Simulation summary

double perovskite WCa3O6 / HSE06 hybrid DFT / computed smallest direct gap: 4.852 eV / 50th-percentile optical transition energy: 9.639 eV
Pd2Al (space group C2/m) / BEEF-vdW / near-Fermi-level density of states (DOS, window half-width ≈ 0.2 eV): 0.305 states/eV per atom
AlScPAs (space group No. 109) / DFT (PBEsol) / formation energy from the elements: -0.78 eV per atom
In7GaSe4S4 (space group P3m1), -0.75% uniaxial strain along [0001] / rev-vdW-DF2 / CBM effective mass: 0.10 m₀
Bi2S3 (space group No. 11), cell parameters taken from Bi2Se3 / PBEsol0 / strong optical absorption onset E_onset at 10 μm⁻¹: 3.060 eV / spectral reflectance at 589 nm: 27.26 % / refractive index at 589 nm: 3.185 / extinction coefficient κ (λ = 589 nm): 0.000 / refractive index at 193 nm: 0.974 / extinction coefficient κ (λ = 193 nm): 2.132
RhFeZr2 (space group No. 65) / MACE-MPA-0 (machine-learned potential) / cell volume per atom: 17.0 Å³/atom
CoVBaP2 (space group No. 119) / PBEsol+DMFT / highest long-lived on-site d-electron moment in the paramagnetic (PM) phase: 0.595 Bohr magnetons / largest instantaneous d-shell magnetic moment: 1.948 Bohr magnetons / quasiparticle mass renormalisation: 1.554
Sc4C (space group No. 64) / DFT (PBEsol) / formation energy from the elements: -0.21 eV per atom